Computed values

Formula & Symmetry & System & Functional & Remark & Result & measured \\
\hline
AlGaP$_{2}$ & P$\bar{4}$m2, No. 115 & cell parameters taken from InAlP$_{2}$ & DFT-PBE & - & hole mass (harmonic mean over directions) 0.213 m_e & - \\
Bi$_{2}$Ge$_{2}$Se$_{2}$Te$_{3}$ & Cm, No. 8 & - & optB88-vdW & doubtful: the gap is so narrow that the bands may be inverted & hole mass (harmonic mean over directions) 0.163 m_e & - \\
Ba$_{2}$O$_{6}$PbTi & Pmm2, No. 25 & uniaxial strain ε = -1.2% along [100] & DFT-PBEsol & doubtful & hole mass (harmonic mean over directions) 2.151 m_e & - \\
tetragonal Mg$_{2}$O$_{4}$Ti & - & (001) biaxial strain, ε = -4.5% & DFT (LDA) & doubtful & hole mass (harmonic mean over directions) 1.784 m_e & - \\
YInGa2N4 & R3m & - & optB88-vdW & doubtful & hole mass (harmonic mean over directions) 0.788 m_e & - \\
CdO$_{4}$Sc$_{2}$ & Fd$\bar{3}$m, No. 227 & - & DFT-PBE & doubtful & hole mass (harmonic mean over directions) 0.887 m_e & - \\
Hf3N2O3 & Cmcm & -0.75% uniaxial strain along [100] & vdW-DF-cx & - & hole mass (harmonic mean over directions) 0.893 m_e & - \\
CSi2N4 & P21/m & - & DFT-PBE & - & hole mass (harmonic mean over directions) 1.021 m_e & - \\
GaIn$_{3}$P$_{4}$ & P$\bar{4}$3m, No. 215 & (111) biaxial strain, ε = +1.2% & DFT-PBE & - & hole mass (harmonic mean over directions) 0.114 m_e; energy relative to the unstrained cell 2.971 meV/atom; mean in-plane stress, positive in tension 1.590 GPa & - \\
MnO & R$\bar{3}$m, No. 166 & under uniaxial strain of +2% in the [11$\bar{2}$0] direction, other dimensions fixed & SCAN & - & hole mass (harmonic mean over directions) 0.840 m_e; largest spin moment on one atom 4.443 μB & unstrained MnO (AF rB1 (rhombohedrally distorted B1), R-3m): ordered moment = 4.45 μB (for Mn) \\
monoclinic In2GaAlO6 & Cm, No. 8 & - & PBE+D3 & - & hole mass (harmonic mean over directions) 3.584 m_e & - \\
HO$_{3}$PSn & - & nanosheet, uniaxial ΔL/L$_{0}$ = +1.5% along the in-plane direction orthogonal to a shortest lattice vector & DFT-PBEsol & - & hole mass (harmonic mean over directions) 1.412 m_e; energy relative to the unstrained cell -0.140 meV/atom; uniaxial stress, positive in tension 0.131 N/m & - \\
B$_{2}$HfMgO$_{6}$ & R$\bar{3}$, No. 148 & - & DFT (LDA) & - & hole mass (harmonic mean over directions) 2.077 m_e & - \\
CaCl$_{4}$Mg & P2/m, No. 10 & - & PBE+D3(BJ) & - & hole mass (harmonic mean over directions) 1.293 m_e; shear modulus (Hill average) 11.30 GPa; Young's modulus (Hill average) 28.67 GPa; Poisson's ratio (Hill average) 0.268 & - \\
GeSi$_{6}$ & R3m, No. 160 & (0001) biaxial strain, ε = -1% & DFT (LDA) & - & hole mass (harmonic mean over directions) 0.202 m_e; energy relative to the unstrained cell 2.794 meV/atom; mean in-plane stress, positive in tension -2.253 GPa & - \\
GaAlB2N4 & P-6m2 & at 1 GPa & PBE+D3(BJ) & - & hole mass (harmonic mean over directions) 0.554 m_e & - \\